Simulation summary

Compound	Space group	System	experimental value	Method	Calculated band gap [eV]
Ti2Ge	P63/mmc	(11-20) surface, 13.4 Å film	-	HISS+SOC	0.00
MgNi₂In(101̄0) surface	P6₃/mmc	film thickness 11.1 Å	-	optB86b-vdW	0.00
Mg₄NiO₅(1 0 0) surface	C2/m	film thickness 8.6 Å	-	HSE06	0.33
KTlI₂(112̄0) surface	R3̄m	film thickness 9.8 Å	-	HSE06	3.83
YNiAl2	Cmmm	-	-	HSE06	0.00
CoPt₂Ni₃	P3̄m1	-	-	HSE12s	0.00
Y₂SbTe(1 1 0) surface	P4/mmm	film thickness 9.2 Å	-	HSE06	0.00
BaPt₂Sb₂(1 1 0) surface	C2/m	film thickness 19.1 Å	bulk BaPt2Sb2 (monoclinic variant of CaBe2Ge2 type, C2/m): band gap = 0 eV (a metal, no gap)	HSE06	0.00
CaPt₂In	P6₃/mmc	-	-	r2SCAN+SOC	0.00
V₄Pt₅Au(1 1 0) surface	P4/mmm	film thickness 3.8 Å	-	PBEsol+DMFT	0.00
Co₈P₈Te₅Se₃	P1	-	-	HSEsol	1.02
Ru3Al2B2	Cmmm	(100) surface, 4.5 Å film	-	HSE06	0.00
LaRu₂AlInB	P4mm	-	-	AM05	0.00
NbRh₅	-	slab model of the (100) surface, thickness of about 8 Å, with substitution of the outermost Nb by Hf	-	rMS-RPBEl	0.00
ScAlN2	-	(001) film, about 8 Å thick ({100} on the underlying cubic axes), with In for the outermost Sc	-	r2SCAN	1.05
Sc₂HfGa	-	slab model of the (110) surface, film thickness ~9 Å, plane indexed on the ordered lattice, Pb replacing the outermost Ga atoms	-	PBEsol	0.00
Ti₃V	-	slab model of the (110) surface, thickness of about 11 Å, with substitution of the outermost Ti by Ta	-	HSE06	0.00
LiCaAs	-	slab model of the (001) surface, ≈8-Å-thick layer	-	HSE06	1.21
Y₅RuAg₄(1 0 1) surface	P4/mmm	film thickness 10.3 Å	-	BEEF-vdW	0.00
MnAl	-	(100) film, about 8 Å thick (on the ordered crystal's own axes), with Ga for the outermost Al	-	PBEsol	0.00
yttrium(III) selenide(101̄1) surface	R3̄c	film thickness 11.7 Å	-	HSE06	2.73
Sr₂PdIn₂(0 0 1) surface	C2/m	film thickness 11.0 Å	-	HSEsol	0.00
YPt₂Ga	-	slab model of the (101̄0) surface, film thickness ~11 Å, plane indexed on the ordered lattice, Ni replacing the outermost Pt atoms	-	PBEsol	0.00
Rb₂TeCl₂Br₄(1 0 1) surface	I4/m	film thickness 18.3 Å	-	LDA	2.16
ZrSnSe4	P-1	-	-	vdW-DF-C09	0.00
Hf₃MoRu₂	-	slab model of the (110) surface, thickness of about 11 Å, with substitution of the outermost Ru by Fe	-	r2SCAN	0.00
FeCo2	C2/m	(001) surface, 4.0 Å film	-	HSE06	0.00
LiCrSe₂	P3̄m1	-	-	HISS	1.68
V₅Cr₃	-	slab model of the (110) surface, thickness of about 8 Å, with substitution of the outermost Cr by Ti	-	PBEsol	0.00
CeAl2Ge2	P-3m1	-	-	LDA	0.00
Cs₂Rb₂ZnBi₂	R3̄m	-	-	DD-RSH-CAM	1.28
Cu2Sn3	P63/mmc	-	-	r2SCAN	0.00